{"compound": "ordered CdS₀.₅Se₀.₅", "space_group": "P3m1", "system": "-3% biaxial strain in the (0001) plane", "method": "PBEsol", "calculated smallest direct gap [eV]": 0.546}